Computed values

formula & symmetry & system & functional & remark & result \\
\hline
AgSn2Se3 & Immm & (010) surface, 8.6 Å film & r2SCAN & - & surface energy γ 0.31 J m⁻² \\
Rh3Pd & P4/mmm & (110) surface, 5.7 Å film & GAM & doubtful: it includes the strain energy of another functional's geometry & surface energy γ 1.93 J m⁻² \\
BeCd$_{3}$HgS$_{5}$ & P1 & - & SevenNet-0 (machine-learned potential) & - & G$_{H}$ 19.01 GPa; Young's modulus (Voigt–Reuss–Hill average) 51.17 GPa; maximum zone-centre phonon frequency ω$_{max}$ of the modelled cell 471.1 cm-1; mixing energy relative to BeCd$_{4}$S$_{5}$ and BeHg$_{4}$S$_{5}$ in the I$\bar{4}$ structure 4.672 meV atom⁻¹; Poisson's ratio (Hill) 0.346; speed of sound (longitudinal, polycrystalline) 4.012 km/s \\
Ga6N3As2Sb & Cm & Sn substituting for Ga (site 4 of 6), 1 in 18 & PBEsol & - & substitution energy E$_{sub}$ 0.30 eV \\
Cd$_{3}$Zn$_{2}$S$_{2}$Te$_{3}$ & R3m & - & GAM & - & calculated bandgap energy 0.18 eV \\
Mg$_{8}$ScPt$_{6}$(10$\bar{1}$1) & R$\bar{3}$ & 12.3 Å thick & r2SCAN+SOC & - & average DOS within approximately ±0.2 eV of the Fermi level 0.389 states/eV per atom \\
theta-Al$_{2}$Cu & I4/mcm & niobium on the copper site, Nb doping level: 25% & PBEsol & - & average DOS within approximately ±0.4 eV of the Fermi level 0.430 states/eV per atom \\
Pt4S3Se5 & Pm & sheet, 2 layers & r2SCAN & doubtful & electron affinity χ 4.56 eV \\
Mg5Zn2In & Fmmm & Sn substituting for In, 1 in 4 & r2SCAN & - & unit-cell edge length c 13.15 angstrom; ⟨d⟩ from the doped site to its 10 NNs 3.058 angstrom; change in average atomic volume 0.273 % \\
SrPd$_{2}$In & R$\bar{3}$m & - & SevenNet-0 (machine-learned potential) & - & G$_{H}$ 22.54 GPa; Young's modulus (Voigt–Reuss–Hill average) 59.99 GPa; C11 114.8 GPa; C12 55.47 GPa; C13 36.15 GPa; C33 70.37 GPa \\
Sn$_{2}$Ge$_{6}$Se$_{3}$STe$_{4}$ & Pm & - & r2SCAN & doubtful & hole eff. mass (directional harmonic avg.) 0.065 m_e \\
YbNi$_{4}$Cd & F$\bar{4}$3m & iron on the nickel site, substitution level 1/16 & PBEsol & doubtful & average DOS within approximately ±0.4 eV of the Fermi level 2.708 states/eV per atom; total spin magnetic moment of the cell 5.676 Bohr magnetons \\